First-principles data

Task: estimate the vdW-DF2 result for AlB$_{2}$P$_{3}$ (space group Cmc2$_{1}$).
Answer: E$_{mix}$ (ref. BP and AlP, both P63mc) 145.6 meV per atom